Calculated properties

At the r²SCAN level, monoclinic ZnSrSi in C2/m shows an average Bader charge of Sr of 1.31 e, an average Bader charge of Zn of -0.29 e and an average Bader charge of Si of -1.01 e.
According to r²SCAN, Ca2Pt3ZnGa4 in P-4m2 has an interband part of Im ε(ω) at a photon energy of 3 eV of 6.2 and an interband part of Im ε(ω) at a photon energy of 5 eV of 6.8.
According to r²SCAN, tetragonal PtPd$_{3}$Ca$_{2}$Si$_{4}$ in P-4m2 has an unscreened Drude plasma frequency ħω_p of 5.20 eV, a lowest bare plasma energy over all polarisations of 3.61 eV, a lowest plasmon frequency of 16.56 eV, a −Re(ε)/Im(ε) at a wavelength of 633 nm of 1.0, a percentage of solar radiation absorbed by an opaque slab of 32 % and a daylight transmittance of a 10 nm film of 39 %.
According to r²SCAN+rVV10, Rb4KTl3I8 in R-3m has an avg. Bader vol. (Rb) of 30.4 Å3, an avg. Bader vol. (K) of 23.1 Å3, an avg. Bader vol. (Tl) of 34.7 Å3 and an avg. Bader vol. (I) of 59.1 Å3.
At the r²SCAN level, cubic PdRuY$_{2}$ in Fm-3m shows a D(E$_{F}$) of 0.40 per eV per atom.
According to GW (G₀W₀@r²SCAN), monoclinic beryllium diphosphide in C2/c has a calculated lowest direct bandgap of 1.89 eV, a QP renormalization factor Z$_{VBM}$ of 0.78 and a Z factor at the conduction band edge of 0.79.
According to r²SCAN, Sc7Rh3 in P63mc has a (ρλ)_max (worst transport axis) of 64.4 ×10⁻¹⁶ Ω m² and a spin polarization P of the electric current of -15 %.
According to r²SCAN+rVV10, monoclinic YLa$_{2}$Na$_{3}$Se$_{6}$ in C2/m has a V/N of 27.1 Å³ per atom.